1. triclinic Ni₇CoSi₈ [P1̄], isolated Al solute atom: r²SCAN ΔH_sol(Al) -0.41 eV, enthalpy of solution of Al at saturation 0.34 eV, ΔV_rel(Al) 1.6 Å^3
2. cubic V₈C₇ [P4₃32], isolated Al solute atom: r²SCAN ΔH_sol(Al) 0.68 eV, enthalpy of solution of Al at saturation 1.07 eV, ΔV_rel(Al) 0.9 Å^3
3. Ti2Ge3Si [Pmma], dilute Al solute: r²SCAN ΔH_sol(Al) -0.59 eV, enthalpy of solution of Al at saturation -0.41 eV, ΔV_rel(Al) 1.2 Å^3